We ran r2SCAN meta-GGA on AuFRaS in #129 and found that its formation energy is -2.02 eV/atom. When Zr2WMo3N6 in P312 is calculated with r2SCAN+SOC, the formation energy is -0.81 eV/atom. When GeInS3 in #162 is calculated with rVV10, the formation energy is -0.53 eV/atom. When AuBSe2 in #122 is calculated with MACE-MPA-0 (machine-learned potential), the formation energy is 0.07 eV/atom. When Os2P2Y in #139 is calculated with HSE06 hybrid DFT, the formation energy is -0.93 eV/atom. When Li2Nb5O16Ta in #1 is calculated with DFT-LDA (remark: doubtful: it includes the strain energy of another functional's geometry), the formation energy is -3.07 eV/atom. We ran DFT (PBEsol) on Cd4S2Te3Zn in #160 and found that its formation energy is -0.45 eV/atom. We ran r2SCAN meta-GGA on LaInSe2 in R3m and found that its formation energy is -1.53 eV/atom. We ran DFT (PBEsol) on InMgSc2 in #225 and found that its formation energy is -0.33 eV/atom. We ran DFT (PBEsol) on Mn5Fe3 in R32 and found that its formation energy is 0.06 eV/atom. When Pd5Sn in R32 is calculated with r2SCAN meta-GGA, the formation energy is -0.35 eV/atom. When Hf6In2Mo3Tl in #65 is calculated with HSE06 hybrid DFT, the formation energy is -0.23 eV/atom. When K2PbSnP2 in P3m1 is calculated with DFT (PBEsol), the formation energy is -0.32 eV/atom. When Cd2Pb2Se5Zn in #160 is calculated with DFT-LDA, the formation energy is -0.40 eV/atom. When KO2Cl in Cmcm is calculated with DFT (PBEsol), the formation energy is -0.77 eV/atom. We ran DFT-LDA on I2KO6Rb in #6 (remark: doubtful: it includes the strain energy of another functional's geometry) and found that its formation energy is -1.14 eV/atom.